DFT results

compound, symmetry, functional, energy separation between the two highest valence bands [eV]
Tl2Zr3OF12, R-3m, DFT (r2SCAN), 0.38
Bi2MgS4, C2/m, DFT (r2SCAN), 0.15